First-principles data

Within DFT (r2SCAN), Al15Ge16O45(BO3) (P3) is found to have a bulk modulus B of 139 GPa. Within r²SCAN+rVV10, AcTe (Fm3̄m, no. 225) is found to have a bulk modulus B of 58 GPa. ScGeTe3 (R-3) was studied in r²SCAN+rVV10, where its bulk modulus B equals 26 GPa. K3Pt4Tl4 (I-43m) was studied in r²SCAN+rVV10, where its bulk modulus B equals 66 GPa.